Task: estimate the BLYP result for Ca substituting for K in KIn2ClBr2 (I4/mmm) (1 in 5).
Answer: calculated maximum gap around the Fermi energy 2.364 eV and calculated E_gap (HOMO-LUMO) 0.000 eV

Q: What does HSE06+D3 give for a 2D sheet of ClIZr (#12) (1 layer)?
A: The cleaving energy is 0.2 J m-2.

Task: estimate the HSE06 result for the zirconium gallium selenide ZrGaSe (#129).
Answer: density of states within about 0.2 eV of the Fermi energy 0.352 states/eV per atom

Q: What does HSE06 give for the (0001) surface of Au6Bi2Ge (#164) (5.8 Å film) (remark: doubtful: it includes the strain energy of another functional's geometry)?
A: The surface energy is 0.5 J m-2.

Task: estimate the r²SCANh result for Nb substituting for V in VP2O7 (C2/c) (1 in 4) (remark: doubtful).
Answer: calculated maximum gap around the Fermi energy 2.506 eV

Task: estimate the PBEsol result for a Ge dopant on a P site (Ge(P)) in LaPS (#62) (1 in 8) (remark: doubtful).
Answer: net spin magnetization integrated over the cell 0.250 μ_B and maximum local spin moment 0.046 μ_B

Task: estimate the HSE06 result for an As dopant on a Se site (As(Se)) (site 2 of 2) in Pb7S3Se2Te2 (#1) (1 in 4).
Answer: calculated maximum gap around the Fermi energy 0.547 eV and calculated E_gap (HOMO-LUMO) 0.000 eV

Q: What does HSE06 give for ErCo2Si2 (I4/mmm)?
A: The density of states within about 0.4 eV of the Fermi energy is 0.235 states/eV per atom, the near-E_F spin polarization is 0.74 % and the maximum local spin moment is 3.015 μ_B.

Task: estimate the HSE06 result for a neutral Ta antisite on the Ir site (Ta(Ir)) in Ta-Ir-Zn compound TaIrZn2 (#119) (32-atom cell).
Answer: calculated E_gap (HOMO-LUMO) 0.000 eV

Task: estimate the r²SCAN result for the Pt-Ni-Al compound Pt6Ni5Al (#12).
Answer: a-axis length 13.03 angstrom, lattice parameter b 5.470 angstrom, lattice constant c 4.489 angstrom and β (conventional cell) 94.53 deg

Task: estimate the LDA result for the (11-20) surface of F6GeTl2 (#164) (5.8 Å film).
Answer: conduction band minimum below the vacuum level 2.7 eV

Q: What does LDA give for KRbSbScTe4 (#10) (remark: doubtful)?
A: The CBM effective mass is 0.19 m_e.